{"formula": "MnFe5Al4", "sg": "C2/m, no. 12", "xc": "DFT-r2SCAN", "calculated density [g/cm³]": 5.70, "formation energy with respect to competing phases [meV/atom]": 79, "cohesive energy (E_coh) [eV atom⁻¹]": 4.27, "total DOS at the Fermi energy [per eV per atom]": 0.63}
{"formula": "Gd2Os", "sg": "I4/mmm, no. 139", "xc": "DFT-r2SCAN", "calculated density [g/cm³]": 10.69, "formation energy with respect to competing phases [meV/atom]": 43, "cohesive energy (E_coh) [eV atom⁻¹]": 5.54, "total DOS at the Fermi energy [per eV per atom]": 0.43}
{"formula": "Hg3BeS4", "sg": "I-42m", "xc": "DFT-r2SCAN", "calculated density [g/cm³]": 6.84, "formation energy with respect to competing phases [meV/atom]": 50, "cohesive energy (E_coh) [eV atom⁻¹]": 2.56}
{"formula": "MgPd6Sn", "sg": "P4/mmm, no. 123", "case": "(201) surface", "xc": "the study of adsorption in HSE06 (starting from r2SCAN's structures)", "HSE06 adsorption energy of C [eV]": 2.737, "CH3 adsorption energy (HSE06) [eV]": 0.91, "HSE06 adsorption energy difference E_ads(C) − E_ads(CH3) [eV]": 1.82}
{"formula": "PtGaO4", "sg": "I4_1md, no. 109", "xc": "DFT-r2SCAN", "bulk modulus B [GPa]": 233}
{"formula": "Ca6Ge2O", "sg": "P2_1/c, no. 14", "case": "Ag interstitial (Ag_i)", "xc": "r2SCAN, against HSE06's band edges", "E_C − E_D [eV]": 0.25, "energy of the defect's acceptor level (E_VBM = 0) [eV]": 0.71, "energy separation between the deepest defect level and the nearest band edge [eV]": 0.25}
{"formula": "YBiO4", "sg": "P2/c", "xc": "DFT-r2SCAN", "mean atomic volume [Å^3/atom]": 13.2}
{"formula": "Hf3ZrN", "sg": "Cm", "case": "interstitial B", "xc": "DFT-r2SCAN", "binding energy of an extra boron atom to the host lattice [eV]": 0.60, "ΔV on adding one B atom [Å3]": 7.1, "M_tot(host cell + one B atom) − M_tot(host cell) [Bohr magnetons]": 0.00}
{"formula": "TlZrF5", "sg": "P2_1/c, no. 14", "xc": "DFT-r2SCAN", "magnetic moment per atom [Bohr magnetons per atom]": 0.00}
{"formula": "CaLa17Sc6O36", "sg": "P1, no. 1", "xc": "DFT-HSE06", "calculated density [g/cm³]": 5.50, "formation energy with respect to competing phases [meV/atom]": 57}
{"formula": "V5GaC2", "sg": "Immm, no. 71", "case": "(013) surface", "xc": "DFT-r2SCAN", "work function φ [eV]": 3.87}
{"formula": "Al2Si2O7", "sg": "C2/c, no. 15", "case": "(11-1) surface", "xc": "r2SCAN+rVV10", "E_surf [J m⁻²]": 1.27}